First-principles data

| compound | space group | case | method | remark | result |
|---|---|---|---|---|---|
| cubic SrTiO3 | Pm-3m | -0.5% biaxial strain in the (001) plane | SevenNet-l3i5+D3(BJ) (machine-learned potential) | - | elastic strain energy 0.673 meV per atom; mean in-plane stress (negative in compression) -1.817 GPa |
| GaAlO3 | R-3 | -3% uniaxial strain along [11-20] | MACE-MPA-0 (machine-learned potential) | - | elastic strain energy 8.426 meV per atom; uniaxial stress (tension positive) -9.498 GPa |
| ZnCd2Cl6 | - | two-dimensional (2D) nanosheet, biaxially strained in plane by +2.4% | SevenNet-0 (machine-learned potential) | - | elastic strain energy 6.341 meV per atom; mean normal membrane stress (tension positive) 0.962 N/m |
| SnGe | I-4m2, #119 | [110] axis strained uniaxially by +2% | DFT (LDA) | doubtful: it includes the strain energy of another functional's geometry | elastic strain energy 5.555 meV per atom |
| WPCl | - | sheet, +1% biaxial strain in its plane | DFT-PBE | - | elastic strain energy 2.218 meV per atom; mean normal membrane stress (tension positive) 1.242 N/m |
| thiospinel Co2ZnS4 | - | [001] axis strained uniaxially by +1% | DFT-PBEsol | - | elastic strain energy 0.538 meV per atom; uniaxial stress (tension positive) 1.241 GPa |
| CuBiSCl2 | Cmcm | +1% uniaxial strain along [100] | PET-OMat-S+D3(BJ) (machine-learned potential) | - | elastic strain energy 0.262 meV per atom; uniaxial stress (tension positive) 0.422 GPa |
| GeSSe | - | two-dimensional (2D) nanosheet, biaxially strained in plane by +1.5% | PET-OMat-S (machine-learned potential) | - | elastic strain energy 4.468 meV per atom; mean normal membrane stress (tension positive) 1.292 N/m |
| Sn2HfS5Se | - | two-dimensional (2D) nanosheet, biaxially strained in plane by -0.75% | MACE-MPA-0 (machine-learned potential) | - | elastic strain energy 1.291 meV per atom; mean normal membrane stress (tension positive) -0.696 N/m |
| Ni2SiGe | Pmc2_1, #26 | [010] axis strained uniaxially by -0.75% | MACE-MPA-0 (machine-learned potential) | - | elastic strain energy 0.238 meV per atom; uniaxial stress (tension positive) -0.776 GPa |
| InSc6YN8 | C2/m, #12 | +1.5% isotropic strain within the (001) plane | PET-OMAD-S (machine-learned potential) | - | elastic strain energy 6.546 meV per atom; mean in-plane stress (negative in compression) 5.769 GPa |
| Cr4NiMgO8 | F-43m, #216 | +1.2% isotropic strain within the (111) plane | rigid-ion Morse (force field) | - | elastic strain energy 3.130 meV per atom; mean in-plane stress (negative in compression) 3.898 GPa |
| VTaTiSi6 | P2, #3 | +1% isotropic strain within the (100) plane | PET-MAD-S 1.6 (machine-learned potential) | - | elastic strain energy 3.359 meV per atom; mean in-plane stress (negative in compression) 3.892 GPa |
| HgCd4Mg3Se8 | Pm, #6 | +2% biaxial strain parallel to (010), zero out-of-plane strain | SevenNet-0 (machine-learned potential) | - | elastic strain energy 6.851 meV per atom; mean in-plane stress (negative in compression) 1.829 GPa |
| SnSiO4 | F222, #22 | -3% isotropic strain within the (001) plane | MACE-MPA-0 (machine-learned potential) | - | elastic strain energy 6.834 meV per atom; mean in-plane stress (negative in compression) -2.038 GPa |
| tetragonal perovskite barium titanate | - | [110]–[001] shear strain: +3.6% | rev-vdW-DF2 | doubtful: the cells may differ in a second way, such as a distortion that only some of them made, so their differences needn't come from the stated change | elastic strain energy 3.113 meV per atom; τ 3.369 GPa |